DFT results

Q: What does r²SCAN+rVV10 give for HgZn6O7 (#173)?
A: The average volume per atom is 12.3 Å3/atom.

Q: What does DFT (r2SCAN) give for Heusler Co2FeGe (#225)?
A: The average volume per atom is 11.6 Å3/atom.